CeTiO<sub>3</sub>Cl [C2/m, monoclinic] / r2SCAN+U / 5d orbital population per Ce atom (occupied states): 1.2 / occupied Ce 5d band centre relative to the VBM: -5.03 eV / 4f orbital population per Ce atom (occupied states): 1.2 / occupied Ce 4f band centre relative to the VBM: -0.41 eV / 3d orbital population per Ti atom (occupied states): 1.9 / occupied Ti 3d band centre relative to the VBM: -5.41 eV
Tb<sub>2</sub>OSeF<sub>2</sub> [P6<sub>3</sub>/m, hexagonal] / r²SCAN / 2p orbital population per F atom (occupied states): 5.6 / occupied F 2p band centre relative to the VBM: -5.67 eV
YSc<sub>2</sub>Ni<sub>4</sub>Si<sub>4</sub> [Immm, orthorhombic] / r²SCAN / 4d orbital population per Y atom (occupied states): 2.4 / E<sub>F</sub>-referenced center of mass of the occupied Y 4d partial DOS: -2.78 eV / 3d orbital population per Sc atom (occupied states): 2.0 / E<sub>F</sub>-referenced center of mass of the occupied Sc 3d partial DOS: -2.39 eV / 3d orbital population per Ni atom (occupied states): 8.8 / E<sub>F</sub>-referenced center of mass of the occupied Ni 3d partial DOS: -2.22 eV
MgAgGa [Pmma, orthorhombic] / r²SCAN / 4d orbital population per Ag atom (occupied states): 9.8 / E<sub>F</sub>-referenced center of mass of the occupied Ag 4d partial DOS: -5.41 eV / 4s orbital population per Ga atom (occupied states): 1.3 / E<sub>F</sub>-referenced center of mass of the occupied Ga 4s partial DOS: -6.24 eV / 4p orbital population per Ga atom (occupied states): 2.6 / E<sub>F</sub>-referenced center of mass of the occupied Ga 4p partial DOS: -3.55 eV
La<sub>2</sub>Zn<sub>3</sub>Al<sub>5</sub> [P-4m2, tetragonal] / r²SCAN / 3p orbital population per Al atom (occupied states): 2.3 / E<sub>F</sub>-referenced center of mass of the occupied Al 3p partial DOS: -3.12 eV
Na4La3ScTe8 [R-3m] / r2SCAN+rVV10 / 5d orbital population per La atom (occupied states): 1.9 / 4f orbital population per La atom (occupied states): 0.2 / occupied La 4f band centre relative to the VBM: -0.86 eV / 3d orbital population per Sc atom (occupied states): 1.6 / occupied Sc 3d band centre relative to the VBM: -1.63 eV / 5s orbital population per Te atom (occupied states): 1.8
CsMnS<sub>2</sub> [C2/m, monoclinic] / r2SCAN+rVV10 / 5p orbital population per Cs atom (occupied states): 6.0 / occupied Cs 5p band centre relative to the VBM: -8.21 eV / 3d orbital population per Mn atom (occupied states): 5.4 / occupied Mn 3d band centre relative to the VBM: -2.58 eV / 3p orbital population per S atom (occupied states): 4.9 / occupied S 3p band centre relative to the VBM: -2.50 eV
UHCl<sub>2</sub> [P6<sub>3</sub>/mmc, hexagonal] / r2SCAN+rVV10 / 3p orbital population per Cl atom (occupied states): 5.3 / occupied Cl 3p band centre relative to the VBM: -5.21 eV
Sc<sub>2</sub>SbTe [R-3m, rhombohedral] / r2SCAN+rVV10 / 3d orbital population per Sc atom (occupied states): 1.9 / E<sub>F</sub>-referenced center of mass of the occupied Sc 3d partial DOS: -2.83 eV / 5s orbital population per Sb atom (occupied states): 1.6 / E<sub>F</sub>-referenced center of mass of the occupied Sb 5s partial DOS: -10.11 eV / 5p orbital population per Sb atom (occupied states): 4.0 / E<sub>F</sub>-referenced center of mass of the occupied Sb 5p partial DOS: -3.20 eV
Sc4PtIn3 [P4/mmm] / r²SCAN / 3d orbital population per Sc atom (occupied states): 1.8 / E<sub>F</sub>-referenced center of mass of the occupied Sc 3d partial DOS: -1.97 eV / 5d orbital population per Pt atom (occupied states): 9.0 / E<sub>F</sub>-referenced center of mass of the occupied Pt 5d partial DOS: -4.04 eV / 5s orbital population per In atom (occupied states): 1.2 / E<sub>F</sub>-referenced center of mass of the occupied In 5s partial DOS: -5.92 eV
SrAc<sub>2</sub>PtO<sub>6</sub> [P2<sub>1</sub>/c, monoclinic] / r²SCAN / 5d orbital population per Pt atom (occupied states): 7.6 / occupied Pt 5d band centre relative to the VBM: -3.35 eV / 6d orbital population per Ac atom (occupied states): 1.1 / occupied Ac 6d band centre relative to the VBM: -2.98 eV / 5f orbital population per Ac atom (occupied states): 0.4 / occupied Ac 5f band centre relative to the VBM: -2.58 eV
ZrCo<sub>4</sub>Al [F-43m, cubic] / r²SCAN / 4d orbital population per Zr atom (occupied states): 3.3 / E<sub>F</sub>-referenced center of mass of the occupied Zr 4d partial DOS: -2.92 eV / 3d orbital population per Co atom (occupied states): 7.8 / E<sub>F</sub>-referenced center of mass of the occupied Co 3d partial DOS: -2.66 eV / 3p orbital population per Al atom (occupied states): 2.5 / E<sub>F</sub>-referenced center of mass of the occupied Al 3p partial DOS: -3.71 eV
BaCa<sub>2</sub>LaCu [P4/mmm, tetragonal] / r²SCAN / 3d orbital population per Cu atom (occupied states): 9.7 / E<sub>F</sub>-referenced center of mass of the occupied Cu 3d partial DOS: -3.46 eV
Ba<sub>3</sub>MgTiWO<sub>9</sub> [P6<sub>3</sub>mc, hexagonal] / r²SCAN / 2p orbital population per O atom (occupied states): 5.1 / occupied O 2p band centre relative to the VBM: -2.01 eV
MgV6O15 [P1] / r2SCAN+U / 3d orbital population per V atom (occupied states): 2.9 / E<sub>F</sub>-referenced center of mass of the occupied V 3d partial DOS: -5.05 eV / 2p orbital population per O atom (occupied states): 4.8 / E<sub>F</sub>-referenced center of mass of the occupied O 2p partial DOS: -4.51 eV
KCuAu2S2 [C2/m] / r2SCAN+rVV10 / 3p orbital population per K atom (occupied states): 6.0 / occupied K 3p band centre relative to the VBM: -14.40 eV / 3d orbital population per Cu atom (occupied states): 9.7 / occupied Cu 3d band centre relative to the VBM: -2.42 eV / 5d orbital population per Au atom (occupied states): 9.6 / occupied Au 5d band centre relative to the VBM: -4.18 eV